Calculated properties

## non-crystalline HfO2 layer over a non-crystalline InGaZn4O7 underlayer, O atom (bonded to 3 Hf at 2.08 to 2.10 Å; 5.4 Å into the amorphous HfO2 from the interface) in a stack
HSE06 ΔSCF results
remark: atoms' shifts narrowly missed their lab check; one small model of the interface
core-level O 1s binding-energy shift (relative to the mean line inside the amorphous HfO2): 0.09 eV

## hydroxylated (0001) surface of α-Al2O3 with OH coverages of 5.1 nm⁻² (terminal) and 5.1 nm⁻² (bridging), Zr atom (in C9H17N2Zr; bonded to 2 N and 5 C, and to O of the surface) of the adsorbed product of the step O-H* + ZrCp(NMe2)3 → O-Zr(C5H5)(NMe2)2* + HNMe2, areal coverage of 0.73 per square nanometer
r2SCAN on r2SCAN+rVV10 geometries results
remark: the product may have lower forms
Bader charge of Zr (ground state): 2.29 e
Bader charge of Zr (with the core hole, counting its charge): 2.17 e
adsorbate's gain of Bader electrons with the core hole (which overstates the charge transfer): 0.14

## SiO2-on-Si3N4 structure, N atom (bonded to 3 Si at 1.77 to 1.81 Å; 4.6 Å from the defect's centre; 5.2 Å into the amorphous Si3N4 from the other interface) at an N vacancy (charge 0; spin moment 1 μB; 6.2 Å into the amorphous Si3N4 from the interface) in a stack
HSE06 results
remark: one small model of the interface
intrinsic-atomic-orbital (IAO) charge of N (ground state): -1.09 e

## MgO [Fm-3m], Zr_Mg, defect charge +1, spin moment 1 μ_B, 1×10²⁰ defects per cm³, phonon-electron scattering not included
r2SCAN + T-matrix and Boltzmann transport results
remark: this method missed its lab check on dopants that give free carriers; the defect's scattering is probably a little low; leaves out scattering by the defect's spin or reorientation
lattice thermal conductivity at 300 K (with only the defect's force-constant change): 44.0 W/(m K)

## monoclinic ZrO2, Ti_Zr–V_O pair, charge 0, spin 1, on the O site with 3 Zr at a mean 2.09 Å, about C1 symmetry, nucleus: O with 3 Zr at 2.06 to 2.12 Å, 3.67 Å from the atom with the most spin
HSE06 results
isotropic ¹⁷O hyperfine coupling a: -3.10 MHz
axial ¹⁷O hyperfine coupling b (A∥ = a + 2b): -1.22 MHz
quadrupole coupling eQVzz/h of ¹⁷O: 0.73 MHz
field-gradient asymmetry η: 0.63
net spin on the atom (in its Voronoi cell): 0.033 electrons
net s spin on the atom (in its PAW sphere): 0.001 electrons

## ScAl7N8 [Cm], Re on Al's site, an ordered alloy, on the 2a site with 4 N neighbours at a mean 1.91 Å, with the pure elements as reservoirs
HSE06 results
remark: a hybrid suits this metal reservoir poorly; not checked against measurements
formation energy with Fermi level in mid gap: 5.71 eV
most stable charge with Fermi level in mid gap: 1 e
formation energy with Fermi level at valence band top (charge +4): -0.42 eV
formation energy with Fermi level at valence band top (charge +3): -0.20 eV
formation energy with Fermi level at valence band top (charge +2): 0.74 eV
formation energy with Fermi level at valence band top (charge +1): 3.03 eV

## short-circuited Rh/PbZr0.5Ti0.5O3/Rh heterostructure (tetragonal P4mm film, all layers (001)-oriented), N = 17 cation layers, PbO terminating layer, chemically ordered alloy, fcc Rh in-plane strained to the film, one domain
r2SCAN+rVV10 results
remark: not checked against measurements
mean out-of-plane polar cation-anion offset in the bulk: 0.42 Å

## 1.6 O per nm² adsorbed on fully H-capped Ge(111) (one H on every topmost Ge), 1.25 nm² supercell
r2SCAN+rVV10 results
remark: from a provisional projection
mean ICOHP of the intact back bonds to Ge before the modification (surface Ge bonded to 1 O of the added atoms): -5.29 eV
mean ICOHP of the intact back bonds to Ge after the modification (surface Ge bonded to 1 O of the added atoms): -5.32 eV

## amorphous In-Zn oxide (In:Zn = 1:3), H atom (neighbours Zn at 1.76 Å (which has 4 O), Zn at 1.78 Å (4 O), In at 2.34 Å (5 O); nearest O at 2.77 and 2.77 Å) at an O vacancy holding one H (charge +1; as H on metal; the missing O was bonded to 1 In and 3 Zn; nearest metals Zn at 1.8 Å, Zn at 2.0 Å, In at 2.4 Å, Zn at 2.5 Å and Zn at 3.0 Å)
HSE06 on r2SCAN geometries results
remark: such values missed their lab check, which had only other elements; a learned potential made the glass
quadrupole coupling C_Q of ²H: -0.030 MHz
field-gradient asymmetry η: 0.80

## Si (Fd-3m) with Zn on 1.56% of the Si sites (7.7×10²⁰ cm⁻³), periodic array of neutral dopants, at the undoped r2SCAN lattice
r2SCAN results
remark: not checked against measurements
change from spin-orbit coupling in the Fermi level's depth in the band (undoped host with as many holes in rigid bands): 0.015 eV

## bare Si0.5Ge0.5(100), with buckled dimers (p(2×2)), surface Ge atom (bonded to Si and 2 Ge, and to Ru of the adsorbate; 0.4 Å below the adsorbate-free surface's top heavy atom) beside intact adsorbed RuCp2, coverage 0.82 per nm²
r2SCAN on r2SCAN+rVV10 geometries results
remark: one random arrangement of the alloy; partly dissociated, with a bond stretched by over 18%
Bader charge of Ge (ground state): 0.04 e
Bader charge of Ge (with the core hole, counting its charge): -0.40 e

## surface reaction Si3H8* + Cl* ⟶ SiH3SiH2SiH2* + HCl* over Si-terminated NbSi2(10-12) with 9.1 nm⁻² of preadsorbed Cl, supercell area of 1.53 nm²
RPBE//rev-vdW-DF2 results
remark: not checked against measurements; the surface itself rearranges; an adsorbed state may be short-lived; it may split as it lands; the layer rearranges into a higher form than its reference, and a lower one may exist; the layer rearranges into a lower form than its reference; the layer has a lower arrangement that the search missed; the search may have missed a lower arrangement of the layer; may include a further rebuilding of the surface
reaction energy (each species adsorbed separately): 0.53 eV